Simulation summary

At the r2SCAN+U level, Li₂CaMnCl₆ [No. 146] shows a mean Bader basin volume (Li) of 3.8 Å³, a mean Bader basin volume (Ca) of 13.2 Å³, a mean Bader basin volume (Mn) of 11.6 Å³ and a mean Bader basin volume (Cl) of 31.1 Å³.
According to r2SCAN+rVV10, Sn₄Te₂SeS [No. 10] has a mean Bader basin volume (Sn) of 24.2 Å³, a mean Bader basin volume (Te) of 36.7 Å³, a mean Bader basin volume (Se) of 29.8 Å³ and a mean Bader basin volume (S) of 27.4 Å³.
According to DFT-r2SCAN, Y3Ni4B4C3 [I4/mmm] has a mean Bader basin volume (Y) of 13.2 Å³, a mean Bader basin volume (Ni) of 12.0 Å³, a mean Bader basin volume (B) of 6.6 Å³ and a mean Bader basin volume (C) of 15.6 Å³.
At the r2SCAN+rVV10 level, C38H20F12N4O4Pd2 [P-1] shows a mean Bader basin volume (N) of 12.1 Å³, a mean Bader basin volume (H) of 6.3 Å³, a mean Bader basin volume (Pd) of 18.0 Å³, a mean Bader basin volume (C) of 9.3 Å³, a mean Bader basin volume (O) of 14.3 Å³ and a mean Bader basin volume (F) of 15.3 Å³.
At the DFT-r2SCAN level, LaPtZn2Ge [Imm2] shows a mean Bader basin volume (La) of 21.9 Å³, a mean Bader basin volume (Pt) of 24.0 Å³, a mean Bader basin volume (Zn) of 15.4 Å³ and a mean Bader basin volume (Ge) of 19.7 Å³.
At the r2SCAN+U level, Cu₂OF₂ [No. 72] shows a mean Bader basin volume (Cu) of 10.1 Å³, a mean Bader basin volume (O) of 10.6 Å³ and a mean Bader basin volume (F) of 12.5 Å³.
According to DFT-r2SCAN, In₇Ga₃ [No. 2] has a mean Bader basin volume (In) of 25.8 Å³ and a mean Bader basin volume (Ga) of 22.0 Å³.
At the DFT-r2SCAN level, YCoAl2 [Cmmm] shows a mean Bader basin volume (Y) of 16.2 Å³, a mean Bader basin volume (Co) of 25.6 Å³ and a mean Bader basin volume (Al) of 15.9 Å³.
According to r2SCAN+U+rVV10, Tl₂CuI₂F₂ [No. 2] has a mean Bader basin volume (Tl) of 28.7 Å³, a mean Bader basin volume (Cu) of 12.0 Å³, a mean Bader basin volume (I) of 41.3 Å³ and a mean Bader basin volume (F) of 13.9 Å³.
According to DFT-r2SCAN, HfRh₂Pt₈ [No. 12] has a mean Bader basin volume (Hf) of 10.9 Å³, a mean Bader basin volume (Rh) of 13.9 Å³ and a mean Bader basin volume (Pt) of 16.3 Å³.
According to r2SCAN+rVV10, Ra₃V₂Se₈ [No. 166] has a mean Bader basin volume (Ra) of 31.6 Å³, a mean Bader basin volume (V) of 10.6 Å³ and a mean Bader basin volume (Se) of 35.2 Å³.
According to DFT-r2SCAN, K₂BaOsO₅ [No. 71] has a mean Bader basin volume (K) of 19.1 Å³, a mean Bader basin volume (Ba) of 24.1 Å³, a mean Bader basin volume (Os) of 9.8 Å³ and a mean Bader basin volume (O) of 14.2 Å³.
According to r2SCAN+U, KMn(HCO₂)₃ [No. 15] has a mean Bader basin volume (K) of 19.9 Å³, a mean Bader basin volume (Mn) of 10.2 Å³, a mean Bader basin volume (H) of 6.8 Å³, a mean Bader basin volume (C) of 6.2 Å³ and a mean Bader basin volume (O) of 16.9 Å³.
At the DFT-r2SCAN level, La2Ir2In [P4/mbm] shows a mean Bader basin volume (La) of 20.9 Å³, a mean Bader basin volume (Ir) of 25.9 Å³ and a mean Bader basin volume (In) of 25.4 Å³.
According to DFT-r2SCAN, In14GaBi [P4/mmm] has a mean Bader basin volume (In) of 26.2 Å³, a mean Bader basin volume (Ga) of 23.5 Å³ and a mean Bader basin volume (Bi) of 31.3 Å³.
According to r2SCAN+U+rVV10, Rb2KTiBr6 [Pmmn] has a mean Bader basin volume (Rb) of 30.2 Å³, a mean Bader basin volume (K) of 20.6 Å³, a mean Bader basin volume (Ti) of 10.2 Å³ and a mean Bader basin volume (Br) of 40.7 Å³.
At the DFT-r2SCAN level, BaMgIn [No. 44] shows a mean Bader basin volume (Ba) of 32.0 Å³, a mean Bader basin volume (Mg) of 17.9 Å³ and a mean Bader basin volume (In) of 51.5 Å³.
At the r2SCAN+rVV10 level, Fr₂ReI₆ [No. 225] shows a mean Bader basin volume (Fr) of 42.4 Å³, a mean Bader basin volume (Re) of 17.3 Å³ and a mean Bader basin volume (I) of 46.0 Å³.
According to DFT-r2SCAN, CuMnSeS [No. 160] has a mean Bader basin volume (Cu) of 14.1 Å³, a mean Bader basin volume (Mn) of 13.6 Å³, a mean Bader basin volume (Se) of 28.0 Å³ and a mean Bader basin volume (S) of 26.7 Å³.
According to r2SCAN+rVV10, Tl₂SeOF₄ [No. 63] has a mean Bader basin volume (Tl) of 26.9 Å³, a mean Bader basin volume (Se) of 13.5 Å³, a mean Bader basin volume (O) of 14.9 Å³ and a mean Bader basin volume (F) of 14.4 Å³.
According to DFT-r2SCAN, Pb2IF3 [Cmcm] has a mean Bader basin volume (Pb) of 25.1 Å³, a mean Bader basin volume (I) of 49.9 Å³ and a mean Bader basin volume (F) of 15.3 Å³.
According to r2SCAN+rVV10, BeIBr [No. 46] has a mean Bader basin volume (Be) of 2.3 Å³, a mean Bader basin volume (I) of 49.8 Å³ and a mean Bader basin volume (Br) of 39.7 Å³.
According to r2SCAN+rVV10, Rb₃Pb₂USe₆ [No. 12] has a mean Bader basin volume (Rb) of 28.9 Å³, a mean Bader basin volume (Pb) of 26.5 Å³, a mean Bader basin volume (U) of 20.1 Å³ and a mean Bader basin volume (Se) of 37.6 Å³.
According to DFT-r2SCAN, Ca₂LaIr [No. 62] has a mean Bader basin volume (Ca) of 18.1 Å³, a mean Bader basin volume (La) of 39.4 Å³ and a mean Bader basin volume (Ir) of 47.5 Å³.